Computed values

tetragonal ZrRh<sub>4</sub>Sn<sub>6</sub> (space group I-42m) was studied in DFT (r2SCAN), where its first-neighbor distance r(Rh–Sn) equals 2.57 angstrom and its first-neighbor distance r(Zr–Rh) equals 3.08 angstrom. Within DFT (r2SCAN), tetragonal SrIrAs (space group I4<sub>1</sub>md) is found to have a ρ × λ (worst axis) of 50.4 ×10⁻¹⁶ Ω m². Within r²SCAN+U+rVV10 shifted to the HSE06 gap, monoclinic RbTiSnCl<sub>6</sub> (space group C2) is found to have a n(0) of 1.84, an electronic part of the relative permittivity (ε<sub>el</sub>) of 3.38, an index of refraction at 589 nm of 1.91, a Δn (long-wavelength limit) of 0.140, a birefringence at 589 nm of 0.194 and an Abbe value of 13. Within DFT (r2SCAN), tetragonal Ir<sub>5</sub>Sn<sub>6</sub>Bi (space group I4mm) is found to have an electronic density of states N(E<sub>F</sub>) with SO coupling of 0.11 per eV per atom. Within r²SCAN+rVV10 shifted to the HSE06 gap, monoclinic TlBiSnS<sub>3</sub> (space group P2<sub>1</sub>/m) is found to have a n(0) of 3.57, an electronic part of the relative permittivity (ε<sub>el</sub>) of 12.7, an index of refraction at 589 nm of 4.63, a Δn (long-wavelength limit) of 0.218, a birefringence at 589 nm of 0.544 and a direct absorption onset at α = 1 μm⁻¹ of 1.53 eV. Within r²SCAN+U+rVV10, orthorhombic CsRb<sub>2</sub>TiCl<sub>6</sub> (space group Pmmn) is found to have a ΔH<sub>f</sub> of -2.1 eV/atom. orthorhombic LaPd<sub>2</sub>Au<sub>3</sub> (space group Imm2) was studied in DFT (r2SCAN), where its bare Drude plasma energy equals 2.77 eV, its minimum Drude plasma frequency over polarization directions equals 2.38 eV, its energy of the lowest plasmon mode equals 9.61 eV, its opaque-surface solar absorptance α<sub>sol</sub> equals 44 %, its visible light transmittance of a 10 nm film equals 20 % and its spectral width of the indefinite-permittivity range equals 0.00 eV. Within r²SCAN shifted to the HSE06 gap, Fr2Zr(PO4)2 (space group P-3m1) is found to have a n(0) of 1.65, an electronic part of the relative permittivity (ε<sub>el</sub>) of 2.71, an index of refraction at 589 nm of 1.67, a Δn (long-wavelength limit) of 0.019, a birefringence at 589 nm of 0.021 and an Abbe value of 52. Within DFT (r2SCAN), rhombohedral Ta<sub>2</sub>Nb<sub>5</sub>Ni<sub>6</sub> (space group R-3m) is found to have a volume of 14 Å3/atom. Ba2CaAs2 (space group P21/c) was studied in r²SCAN+rVV10, where its electron effective mass equals 1.20 m0. hexagonal Mg<sub>2</sub>Co<sub>3</sub>P (space group P6<sub>3</sub>/mmc) was studied in DFT (r2SCAN), where its volume equals 13 Å3/atom. Ti2PdP2 (space group P63/mmc) was studied in DFT (r2SCAN), where its electronic density of states at the Fermi level N(E<sub>F</sub>) equals 0.30 per eV per atom. Within DFT (r2SCAN), rhombohedral RaRuF<sub>6</sub> (space group R-3m) is found to have a 4d orbital population per Ru atom (occupied states) of 5.6, a DOS-weighted average of E − E<sub>VBM</sub> over occupied Ru 4d states of -4.15 eV, a 2p orbital population per F atom (occupied states) of 5.6 and a DOS-weighted average of E − E<sub>VBM</sub> over occupied F 2p states of -4.81 eV. Within r²SCAN+rVV10, monoclinic Zr<sub>2</sub>TaS<sub>6</sub> (space group C2/m) is found to have a B<sub>0</sub> of 41 GPa. Within DFT (r2SCAN), orthorhombic La<sub>2</sub>Rh<sub>2</sub>Al (space group Cmce) is found to have an interband ε<sub>2</sub> at 0.5 eV of 55, an interband ε<sub>2</sub> at 0.75 eV of 41, an interband ε<sub>2</sub> at 1 eV of 28, an interband ε<sub>2</sub> at 1.25 eV of 24, an interband ε<sub>2</sub> at 1.5 eV of 24 and an interband ε<sub>2</sub> at 2 eV of 19. Within DFT (r2SCAN), high-pressure orthorhombic FeP<sub>4</sub> is found to have a B<sub>0</sub> of 147 GPa. Ni2Pd3O8 (space group C2/m) was studied in r²SCAN+U, where its B<sub>0</sub> equals 147 GPa. hexagonal Ca<sub>3</sub>Pd<sub>2</sub>Ga<sub>3</sub>Ge (space group P-62m) was studied in DFT (r2SCAN), where its ρ × λ (worst axis) equals 22.8 ×10⁻¹⁶ Ω m². orthorhombic YAu<sub>2</sub>Zn<sub>4</sub> (space group Cmmm) was studied in DFT (r2SCAN), where its L* value equals 84, its CIELAB a* (+ red, − green) equals -3, its b* value equals 2 and its C*<sub>ab</sub> equals 3. YScCS (space group P63mc) was studied in DFT (r2SCAN), where its volume equals 17 Å3/atom. Within DFT (r2SCAN), tetragonal HfNiGe<sub>2</sub> (space group P4/nmm) is found to have a ΔH<sub>f</sub> of -0.5 eV/atom. Within DFT (r2SCAN), monoclinic Ba<sub>2</sub>Pd<sub>2</sub>Ga (space group C2/c) is found to have a ρ × λ (worst axis) of 83.4 ×10⁻¹⁶ Ω m². Within DFT (r2SCAN), ScNbPd14 (space group P4/mmm) is found to have an electronic density of states at the Fermi level N(E<sub>F</sub>) of 0.94 per eV per atom. Within r²SCAN+U, FeF2 (space group C2/m) is found to have an electron effective mass at 33° from c* of 0.64 m0 and an effective electron mass m*<sub>e</sub> (⊥ to that direction) of 0.50 m0. Within DFT (r2SCAN), orthorhombic TaRu<sub>2</sub>P (space group Pnma) is found to have a tantalum 5d density of states at the Fermi energy per eV per tantalum atom of 0.35, a ruthenium 4d density of states at the Fermi energy per eV per ruthenium atom of 0.35 and a phosphorus 3p density of states at the Fermi energy per eV per phosphorus atom of 0.056. Cs2KInI4 (space group P2/m) was studied in r²SCAN+rVV10, where its hull distance equals 49 meV atom⁻¹, its cohesive energy equals 2.77 eV/atom, its mass per unit volume equals 3.94 g/cm³ and its E<sub>form</sub> (SOC) equals -1.391 eV/atom. Mg2TeSe (space group P3m1) was studied in DFT (r2SCAN), where its r2SCAN band gap without spin-orbit coupling equals 2.45 eV. Within r²SCAN+rVV10, monoclinic V(SO<sub>4</sub>)<sub>2</sub>Cl (space group C2/m) is found to have a m<sub>h</sub>* (∥ b) of 2.4 m0. Within DFT (r2SCAN), monoclinic Ti<sub>4</sub>Ir<sub>2</sub>Zn<sub>3</sub> (space group C2/m) is found to have a real part of the relative permittivity at 633 nm of 1.5 and an ε″(633 nm) of 20. hexagonal YIr<sub>3</sub>Ga<sub>2</sub> (space group P6/mmm) was studied in DFT (r2SCAN), where its volume equals 17 Å3/atom. Ba5SrGa4 (space group C2/m) was studied in DFT (r2SCAN), where its saturation magnetisation μ_0M_s equals 0.035 T and its spin polarisation P(E<sub>F</sub>) equals 13 %. hexagonal LaGaBi<sub>2</sub> (space group P6/mmm) was studied in r²SCAN+rVV10, where its spectral width of the indefinite-permittivity range equals 0.00 eV and its mean imaginary part of the interband dielectric function from 800 to 2500 nm equals 36.